compound & space group & system & functional & remark & result \\
\hline
YSc4Hf & Amm2 & Zr substituting for Y, 1 in 6 & DFT-HSE06 & - & average DOS within approximately ±0.4 eV of the Fermi level 1.113 states/eV per atom \\
Hf2Pt9Sb & No. 123 & Zr_{Hf}, 1 in 4 & DFT-HSE06 & - & average DOS within approximately ±0.4 eV of the Fermi level 0.260 states/eV per atom \\
Ti3AlC & R-3m & Nb substituting for Al, 1 in 7 & DFT-PBEsol & - & average DOS within approximately ±0.4 eV of the Fermi level 0.655 states/eV per atom \\
BaGe2Sn2 & No. 139 & - & optB88-vdW & - & average DOS within approximately ±0.4 eV of the Fermi level 0.384 states/eV per atom \\
MoS4Sn3Te4 & No. 8 & - & DFT (LDA) & - & average DOS within approximately ±0.4 eV of the Fermi level 0.514 states/eV per atom \\
Ga5IrSc3 & No. 157 & - & DFT-PBEsol & - & average DOS within approximately ±0.4 eV of the Fermi level 0.373 states/eV per atom \\
Y2BiO2 & I4/mmm & Ga substituting for Bi, 1 in 5 & r²SCAN+SOC & - & average DOS within approximately ±0.4 eV of the Fermi level 0.243 states/eV per atom \\
UNi4Zn & F-43m & Cu substituting for Zn, 1 in 4 & HISS & - & average DOS within approximately ±0.4 eV of the Fermi level 0.624 states/eV per atom \\
IrNZr3 & No. 63 & neutral V_{Zr} (15-fold site), 30-atom cell & DFT-HSE06 & - & average DOS within approximately ±0.4 eV of the Fermi level 0.456 states/eV per atom \\
MgScPd4Ga2 & R-3m & neutral Sc-on-Pd antisite (next to 4 Ga, 3 Mg and 1 Sc), 32-atom cell & rev-vdW-DF2 & - & average DOS within approximately ±0.4 eV of the Fermi level 0.486 states/eV per atom \\
Ni3Si4 & No. 166 & Al_{Si} (6-fold site), 1 in 16 & DFT (LDA) & - & average DOS within approximately ±0.4 eV of the Fermi level 0.321 states/eV per atom \\
BaO6PdSb & No. 149 & neutral H_{i}, 27-atom cell & TM & - & average DOS within approximately ±0.4 eV of the Fermi level 0.547 states/eV per atom \\
N4NbTi2Zr & No. 99 & - & DFT (LDA) & - & average DOS within approximately ±0.4 eV of the Fermi level 0.436 states/eV per atom \\
Ag3Al8Y3 & No. 12 & Zn_{Al} (5-fold site), 1 in 16 & BEEF-vdW & - & average DOS within approximately ±0.4 eV of the Fermi level 0.329 states/eV per atom \\
CaLa3Pt2 & No. 26 & neutral La_{Ca}, 24-atom cell & DFT-HSE06 & - & average DOS within approximately ±0.4 eV of the Fermi level 0.774 states/eV per atom \\
AsLa6Sb2Te3 & No. 2 & Ba_{La} (next to 2 As, 1 Sb and 3 Te), 1 in 18 & DFT-HSE06 & - & average DOS within approximately ±0.4 eV of the Fermi level 0.330 states/eV per atom \\
SnTe & No. 62 & Al_{Sn}, 1 in 16 & rVV10 & - & average DOS within approximately ±0.4 eV of the Fermi level 0.155 states/eV per atom \\
Sr3Cu9Al2 & C2/m & - & r²SCAN+rVV10 & - & average DOS within approximately ±0.4 eV of the Fermi level 0.422 states/eV per atom \\
Nb2PtS8Ti & No. 156 & Zr_{Nb} (site 2 of 2), 1 in 8 & EV93 & - & average DOS within approximately ±0.4 eV of the Fermi level 0.352 states/eV per atom \\
CrFe5Ni6 & No. 12 & neutral Ni_{Fe} (next to 4 Fe and 8 Ni), 24-atom cell & HISS & doubtful: the cells may be in different spin or electronic states, so their differences needn't come from the stated change & average DOS within approximately ±0.4 eV of the Fermi level 0.215 states/eV per atom; electron spin polarization in an energy window around EF -3.85 %; net spin magnetization integrated over the cell 46.39 Bohr magnetons; largest single-site spin moment (m_max) 3.530 Bohr magnetons \\
AlCrMn2 & No. 123 & Ga_{Al}, 25% Ga & DFT-r2SCAN & doubtful & average DOS within approximately ±0.4 eV of the Fermi level 0.636 states/eV per atom; electron spin polarization in an energy window around EF -35.68 %; net spin magnetization integrated over the cell 16.54 Bohr magnetons; largest single-site spin moment (m_max) 3.727 Bohr magnetons \\
W2MnB2 & P4/mbm & neutral H interstitial, 30-atom cell & DFT-HSE06 & not the ground state & average DOS within approximately ±0.4 eV of the Fermi level 0.260 states/eV per atom; electron spin polarization in an energy window around EF 13.76 %; net spin magnetization integrated over the cell 17.88 Bohr magnetons; largest single-site spin moment (m_max) 3.229 Bohr magnetons \\
hexagonal close-packed Ni & - & Ir_{Ni}, 1 in 36 & r²SCAN+rVV10 & - & average DOS within approximately ±0.4 eV of the Fermi level 1.379 states/eV per atom; electron spin polarization in an energy window around EF -76.67 %; largest single-site spin moment (m_max) 0.805 Bohr magnetons \\
Ag4Au4GaSn15 & No. 1 & - & MS-B86bl & - & average DOS within approximately ±0.4 eV of the Fermi level 0.425 states/eV per atom \\